Computed values

Formula  Symmetry  System  Method  Remark  Result  lab value
ordered Ga0.8Al0.2As  I-4, tetragonal  neutral Al-on-As antisite defect (next to 1 Al and 3 Ga), 30-atom cell, from the pure elements  MACE-MPA-0 (machine-learned potential)  -  energy of formation 1.86 eV  -
LiSr3IrO6  R-3c, rhombohedral  -  SCAN  doubtful: it includes the strain energy of another functional's geometry  ΔEf -2.37 eV/atom  -
ordered Ga0.5Al0.5P  R3m, rhombohedral  (11-20)-oriented surface, 5.8 Å film  GGA-PBE  -  conduction band minimum below the vacuum level 5.19 eV  -
AuCu3  R-3m, rhombohedral  (11-20)-oriented surface, 6.7 Å film  GGA-PBEsol  doubtful: the k-mesh, or the interpolation on it, may be too coarse  electronic density of states near the Fermi level (within about 0.2 eV) 0.291 states/eV per atom  -
HfZrCN  P3m1, trigonal  neutral H at an interstitial site, 36-atom cell, from the pure elements  PET-OMat-S (machine-learned potential)  -  energy of formation 0.51 eV  -
yttrium chloride  C2/m, monoclinic  freestanding sheet, 1 layer  PBE+D3(BJ)  -  calculated electronic band gap 5.00 eV  -
ZrSiC2  P3m1, trigonal  (11-20)-oriented surface, 4.9 Å film  GGA-PBEsol  -  average nearest-neighbor distance 1.944 Å; slab thickness between the outermost nuclei 3.636 Å; smallest interatomic separation 1.785 Å  -
delta′-niobium nitride  -  (10-10)-oriented surface, 7.7 Å film  GGA-PBE  -  γ_surf 2.17 J/m2  -
FeB-type HfSi  Pnma  (010) surface, 7.6 Å film  GGA-PBE  -  work function φ 3.58 eV  -
HfPtS2Se2  Pm, monoclinic  neutral S-on-Se antisite defect (next to 1 Hf and 2 Pt), 24-atom cell  rev-vdW-DF2  -  average outward relaxation of the first-neighbor shell around the defect -0.011 Å; maximum host-atom displacement 0.032 Å  -
alpha-titanium  -  (0001)-oriented surface, 6.9 Å film  GGA-PBEsol  -  γ_surf 2.21 J/m2  Ti (P63/mmc): mean surface energy 1.7 J/m²
Th5Bi3  P63/mcm, hexagonal  La on the Th site (8-fold site), 1 in 20  r²SCAN  -  substitutional energy -0.48 eV  -
ordered CoGe0.5Si0.5  P21, monoclinic  neutral missing Si atom (next to 7 Co, 5 Ge and 1 Si), 32-atom cell, from the pure elements  PET-OMat-S (machine-learned potential)  -  energy of formation 1.80 eV  -
Cd2ZnTe3  Imm2, orthorhombic  (100)-oriented surface, 4.5 Å film  HSE06@PBE  -  calculated electronic band gap 2.81 eV  -
KCl  Pm-3m  -  LDA  -  cell parameter a 3.640 Å; ρ_calc 2.566 g/cm3; average nearest-neighbor distance 3.152 Å; mean interatomic distance between potassium and its 8 nearest neighbouring atoms 3.152 Å  KCl (sylvine, Fm-3m): density 1984 kg/m³
NiAl5  C2/m, monoclinic  -  GGA-PBE  -  V/N 15.0 Å³ per atom  -
zinc-blende HgSe  F-43m  (110) surface, 6.6 Å film  TPSS  -  conduction band minimum below the vacuum level 4.60 eV  -
ordered Mg0.5Zn0.5Rh2O4  F-43m, cubic  neutral missing O atom (next to 3 Rh and 1 Zn), 28-atom cell  HSE06@PBE  -  calculated widest band gap in the vicinity of the Fermi level 2.377 eV; calculated electronic gap between occupied and empty levels 2.377 eV  -
indium antimonide  I-4m2, tetragonal  Pb on the In site, under +1.5% of biaxial strain in the (001) plane, 25% Pb  MS2  -  calculated electronic gap between occupied and empty levels 0.000 eV  -
La2YLuO6  P3m1, trigonal  neutral Lu-on-La antisite defect (site 1 of 2), 30-atom cell, from the pure elements  GGA-PBEsol  -  energy of formation -0.17 eV  -
ordered Si0.625Ge0.375  P-43m, cubic  -  GGA-PBE  -  V/N 21.7 Å³ per atom  -
C14 TaMn2  -  -  GGA-PBEsol  -  cell parameter a 4.747 Å; unit-cell parameter c 7.791 Å  a = 4.86, c = 7.94 Å (MgZn2 type (C14))
ε-triiron nitride  -  O on the N site, 1 in 6  GGA-PBEsol  -  cell parameter a 4.598 Å; unit-cell parameter c 4.263 Å; mean distance between the dopant and its 6 nearest neighbours 1.938 Å; relative change in mean atomic volume 0.919 %  -
TaV4Cr  F-43m, cubic  Mo on the Ta site, 1 in 4  GGA-PBE  -  cell parameter a 6.973 Å; mean distance between the dopant and its 16 nearest neighbours 2.915 Å; relative change in mean atomic volume -0.687 %  -
Ga2NP  P3m1, trigonal  (11-20)-oriented surface, 3.5 Å film  PW91  doubtful: it includes the strain energy of another functional's geometry  γ_surf 0.40 J/m2  -
Pb3C2Ge  P3m1, trigonal  -  GGA-PBE  -  cell parameter a 3.980 Å; unit-cell parameter c 10.30 Å; ρ_calc 8.436 g/cm3; average nearest-neighbor distance 2.397 Å; smallest interatomic separation 2.293 Å  -
β-tin silicon  -  neutral C at an interstitial site, 32-atom cell  GGA-PBEsol  -  electronic density of states near the Fermi level (within about 0.4 eV) 0.366 states/eV per atom  -
InAl2P3  -  (010) film, about 12 Å thick ({110} on the underlying cubic axes), with As for the outermost P  GGA-PBE  -  average nearest-neighbor distance 2.405 Å; distance between the outermost atomic planes 10.91 Å; separation between a replacement atom and the closest atom in the rest of the thin film 2.438 Å  -
YInN2  I41/amd, tetragonal  -  LDA  doubtful: it includes the strain energy of another functional's geometry  ΔEf -1.07 eV/atom  -
Ga5BiAl2O12  R3  -  SevenNet-l3i5 (machine-learned potential)  -  ΔEf -1.96 eV/atom  -
ordered InTe0.5Se0.5  R3m, rhombohedral  freestanding sheet, 2 layers  PBE+D3(BJ)  -  average nearest-neighbor distance 2.753 Å; distance between the outermost atomic planes 13.96 Å; average interlayer spacing 8.480 Å  -
ordered Ga0.8Al0.2P  Imm2, orthorhombic  (100)-oriented surface, 5.8 Å film  PET-MAD-S 1.6 (machine-learned potential)  -  γ_surf 0.96 J/m2  -